* Sr₂Zn₂GaSi in #69: r2SCAN, with independent particles film's extinction coefficient k at 248 nm 2.04, film's refractive index n at 248 nm 1.46
* Ca₂GaPN₄ in #31: DFT-HSE06 calculated least direct gap 2.66 eV, calculated band gap with spin-orbit coupling 2.66 eV, density 3.74 g/cm³, energy above competing phases 196 meV/atom